Calculated properties

| compound | case | functional | ΔS of reaction at 1 bar and 298 K [J/(mol K)] | zero-point energy correction to the reaction enthalpy [kJ/mol] |
|---|---|---|---|---|
| ligand redistribution NbF5(g) + BBr3(g) → NbBrF4(g) + BBr2F(g) | - | ωB97X-D3(BJ) | 17.0 | 1.9 |
| gas-phase abstraction Rh(EtCp)(cod) + H → Rh(cyclo[C(CH2CH2)CHCHCHCH])(cod) + H2 | cod: 1,5-cyclooctadiene | ωB97X-D3(BJ) | 28.2 | -13.7 |